Simulation summary

At the PBEsol level, HfZr2VN4 (I4/mmm) (remark: not the ground state) shows a magnetic moment per atom of 0.2 μB per atom.